Within r²SCAN, trigonal RhLiRbCsBr6 (P3m1) (+3% biaxial strain parallel to (11-20)) is found to have an energy relative to the unstrained cell of 4.527 meV/atom and a mean in-plane stress, positive in tension of 0.716 GPa.
LiCuAl2S4 (I-4) (on the lattice of LiCuAl2Se4) was studied in LDA, where its calculated band gap equals 1.7 eV.